Task: estimate the DFT (LDA) result for ordered Cd0.5Mg0.375Zn0.125S0.25Te0.75 [Cm] (remark: doubtful: it includes the strain energy of another functional's geometry).
Answer: ΔE_mix vs. P3m1 Cd2Zn2STe3 and P3m1 Cd2Mg2STe3 -19.26 meV per atom

Q: What does DFT-HSE06 give for ordered Cd0.5Mg0.125Zn0.375S0.25Te0.75 [Cm] (remark: doubtful: it includes the strain energy of another functional's geometry)?
A: The ΔE_mix vs. P3m1 Cd2Zn2STe3 and P3m1 Cd2Mg2STe3 is -19.64 meV per atom.